formula & space group & system & theory & remark & E$_{f}$ [eV] \\
\hline
Al$_{3}$Zn$_{4}$MgCa$_{2}$ & P$\bar{4}$m2, tetragonal & neutral $\mathrm{V_{Zn}}$ (site 1 of 3), relative to the pure elements, supercell of 30 atoms & PBEsol & doubtful & 0.90 \\
HfCr$_{2}$CaO$_{6}$ & R3, rhombohedral & neutral $\mathrm{V_{O}}$ (4-fold site), relative to the pure elements, supercell of 40 atoms & r²SCAN & - & 5.35 \\
Nb$_{3}$Ta$_{2}$TiC$_{3}$ & R3, rhombohedral & neutral $\mathrm{V_{Ta}}$ (site 2 of 2), relative to the pure elements, supercell of 36 atoms & r2SCAN+D3(BJ) & - & 5.71 \\
ordered W$_{0.5}$Mo$_{0.5}$SeTe & Pmm2, orthorhombic & neutral $\mathrm{V_{Te}}$ (next to 3 Mo), relative to the pure elements, supercell of 24 atoms & LDA & doubtful: it includes the strain energy of another functional's geometry & 3.13 \\
AlCu$_{3}$Ca$_{4}$ & Pmm2, orthorhombic & neutral $\mathrm{V_{Ca}}$ (next to 7 Cu), relative to the pure elements, supercell of 32 atoms & optB88-vdW & - & 1.91 \\
Ge$_{15}$C & P1, triclinic & neutral $\mathrm{V_{Ge}}$ (site 2 of 15), supercell size: 32 atoms, chemical potential limit: Ge-rich & HSE06 & doubtful: it includes the strain energy of another functional's geometry & 3.22 \\
Ga$_{4}$Pt$_{3}$RuY$_{2}$ & P$\bar{4}$m2, tetragonal & neutral $\mathrm{Ru_{Pt}}$ (5-fold site), relative to the pure elements, supercell of 40 atoms & r2SCAN+SOC & doubtful: it includes the strain energy of another functional's geometry & 1.66 \\
ordered In$_{0.875}$Al$_{0.125}$As & R3m, rhombohedral & neutral $\mathrm{V_{As}}$ (site 8 of 8), relative to the pure elements, supercell of 48 atoms & r2SCAN+D3(BJ)-ATM & doubtful: it includes the strain energy of another functional's geometry & 3.83 \\
BaBr$_{2}$F$_{8}$ & I$\bar{4}$, tetragonal & neutral $\mathrm{V_{F}}$ (site 1 of 4), relative to the pure elements, supercell of 44 atoms & r²SCAN & - & 2.29 \\
Al$_{8}$Fe$_{4}$Ca & C2/m, monoclinic & neutral $\mathrm{N_{i}}$, relative to the pure elements, supercell of 26 atoms & r²SCAN & doubtful: it includes the strain energy of another functional's geometry & -0.89 \\
AgAu$_{2}$Te$_{4}$ & C2/c, monoclinic & neutral $\mathrm{N_{i}}$, relative to the pure elements, supercell of 28 atoms & PET-OMat-S (machine-learned potential) & - & 1.95 \\
CdPb$_{2}$SeTe$_{2}$ & C2/m, monoclinic & neutral $\mathrm{V_{Cd}}$ (next to 6 Te), relative to the pure elements, supercell of 36 atoms & HSE06 & doubtful: it includes the strain energy of another functional's geometry & 1.96 \\
ordered CdS$_{0.4}$Se$_{0.6}$ & C2, monoclinic & neutral $\mathrm{O_{i}}$, relative to the pure elements, supercell of 40 atoms & HSE06 & - & 0.26 \\
ordered Rb$_{0.5}$Li$_{0.5}$AgBr$_{2}$ & I222, orthorhombic & neutral $\mathrm{V_{Ag}}$, relative to the pure elements, supercell of 32 atoms & MS0 & doubtful: it includes the strain energy of another functional's geometry & 0.63 \\
Zn$_{4}$RhSc & F$\bar{4}$3m, cubic & neutral $\mathrm{Sc_{Rh}}$, relative to the pure elements, supercell of 24 atoms & PBEsol & - & 1.83 \\
Cs$_{4}$Sb$_{2}$O$_{5}$ & Cm, monoclinic & neutral $\mathrm{V_{O}}$ (3-fold site), relative to the pure elements, supercell of 44 atoms & TM & doubtful: it includes the strain energy of another functional's geometry & 3.43 \\
Zr2Ge & P31m & neutral Zr vacancy (11-fold site), 27-atom cell, Ge-rich & PBEsol & - & 2.46 \\
Pt$_{7}$SrBa$_{2}$B$_{2}$ & C2/m, monoclinic & neutral $\mathrm{B_{i}}$, relative to the pure elements, supercell of 36 atoms & r²SCAN & - & 1.01 \\
Au$_{4}$Ba$_{3}$ & R$\bar{3}$, rhombohedral & neutral $\mathrm{V_{Au}}$ (site 3 of 3), supercell size: 28 atoms, chemical potential limit: Au-rich & rev-vdW-DF2 & doubtful: it includes the strain energy of another functional's geometry & 1.04 \\
TiZrN & C2/m, monoclinic & neutral $\mathrm{V_{Zr}}$, relative to the pure elements, supercell of 36 atoms & PET-MAD-S 1.6 (machine-learned potential) & - & 3.53 \\
Al$_{5}$PtMg & P4/mmm, tetragonal & neutral $\mathrm{Al_{Mg}}$, relative to the pure elements, supercell of 28 atoms & r²SCAN & - & 0.39 \\
Pt$_{2}$BaP & I4$_{1}$/amd, tetragonal & neutral $\mathrm{Pt_{P}}$, relative to the pure elements, supercell of 32 atoms & r²SCAN & - & 1.93 \\
Ga$_{3}$In$_{3}$SeTe$_{5}$ & Cm, monoclinic & neutral $\mathrm{V_{Ga}}$ (site 3 of 3), relative to the pure elements, supercell of 36 atoms & HSE06+D3(BJ) & doubtful: it includes the strain energy of another functional's geometry & 2.69 \\
Al$_{3}$GaN$_{3}$P & Cm, monoclinic & neutral $\mathrm{V_{N}}$ (site 6 of 6), relative to the pure elements, supercell of 32 atoms & LDA & doubtful: it includes the strain energy of another functional's geometry & 5.24 \\